Calculated properties

Task: estimate the HSE06 result for Al3GaSi2O10 (Pnn2, orthorhombic) (remark: doubtful: it includes the strain energy of another functional's geometry).
Answer: energy of mixing from Al2SiO5 and Ga2SiO5 in the Pnnm structure 2.771 meV/atom